Calculated properties

clean monoclinic HfO2(001) surface, surface Hf atom (bonded to 6 O, and to O of the adsorbate; 1.1 Å below the adsorbate-free surface's top heavy atom) beside intact adsorbed MeOH, θ = 0.95 nm⁻²; PBEsol ΔSCF on r2SCAN+rVV10 geometries (remark: its lab check passed, but had no case like this; the surface is metastable, as it has a lower form; its calibration, in a metal, may not carry over; at best metastable, as a reacted form is lower; less sure for a transition metal in a compound); Hf 4f7/2 core-level binding energy (CLBE, from the surface's pre-adsorption vacuum level, aligned to one measured peak) 21.87 eV